Calculated properties

| formula | symmetry | theory | V/N [Å3/atom] |
|---|---|---|---|
| cubic BaIrP | #198 | r2SCAN | 23 |